DFT results

When Ge2Hf2NiPd in P-4m2 is calculated with r2SCAN meta-GGA, the ρ_calc is 10.45 g/cc, the signed distance to the hull of all other phases (positive above) is 52 meV atom⁻¹ and the cohesive energy E_c is 5.65 eV/atom. We ran r2SCAN meta-GGA on CsS4SbSc4 in P-6m2 and found that its ρ_calc is 4.19 g/cc, its signed distance to the hull of all other phases (positive above) is 27 meV atom⁻¹, its cohesive energy E_c is 4.95 eV/atom and its density of states at the Fermi level is 0.41 per eV per atom. When Np2Fe3Co in P63/mmc is calculated with r2SCAN meta-GGA, the ρ_calc is 12.31 g/cc, the signed distance to the hull of all other phases (positive above) is 73 meV atom⁻¹, the cohesive energy E_c is 4.59 eV/atom and the density of states at the Fermi level is 1.38 per eV per atom. When GeMoSi in I4mm is calculated with r2SCAN meta-GGA, the ρ_calc is 7.67 g/cc, the signed distance to the hull of all other phases (positive above) is 58 meV atom⁻¹, the cohesive energy E_c is 4.98 eV/atom and the density of states at the Fermi level is 0.07 per eV per atom. When Co4CuInSe8 in F-43m is calculated with r2SCAN meta-GGA, the ρ_calc is 6.52 g/cc, the signed distance to the hull of all other phases (positive above) is 29 meV atom⁻¹ and the cohesive energy E_c is 3.63 eV/atom. We ran r²SCAN+rVV10 on ErOI in P4/ncc and found that its ρ_calc is 7.08 g/cc and its signed distance to the hull of all other phases (positive above) is 13 meV atom⁻¹. When β-iron(III) oxide is calculated with r²SCAN+U, the ρ_calc is 5.07 g/cc and the signed distance to the hull of all other phases (positive above) is 39 meV atom⁻¹. Experiment gives Fe2O3 (α, R-3c) a density of 5.24 g/cm³ (mineral). We ran r2SCAN meta-GGA on Ti3Be7Si2 in C2/m and found that its ρ_calc is 3.39 g/cc, its cohesive energy E_c is 4.54 eV/atom and its density of states at the Fermi level is 0.213 per eV per atom. When Na2PdSe2 in Cmc21 is calculated with vdW-DF-cx, the ρ_calc is 4.57 g/cc and the signed distance to the hull of all other phases (positive above) is -33 meV atom⁻¹. When MgB7 (magnesium heptaboride) in Imma is calculated with r²SCAN+rVV10, the ρ_calc is 2.64 g/cc, the signed distance to the hull of all other phases (positive above) is -32 meV atom⁻¹ and the cohesive energy E_c is 5.90 eV/atom. Experiment gives it a density of 2.59 g/cm³ (MgAlB14 type, powder). When 4H-GaP in P63mc is calculated with r2SCAN meta-GGA, the ρ_calc is 4.13 g/cc, the signed distance to the hull of all other phases (positive above) is -454 meV atom⁻¹ and the cohesive energy E_c is 3.63 eV/atom. Measurements on GaP (F-43m) find a cohesive energy of 165.6 kcal/mol (298 K). Measurements on GaP (zinc-blende, F-43m) find a density of 4.129 g/cm³ (X-ray density from lattice constant). When MoN4Ti3 in P63/mmc is calculated with r2SCAN meta-GGA, the ρ_calc is 6.35 g/cc, the signed distance to the hull of all other phases (positive above) is 69 meV atom⁻¹, the cohesive energy E_c is 6.37 eV/atom and the density of states at the Fermi level is 0.54 per eV per atom.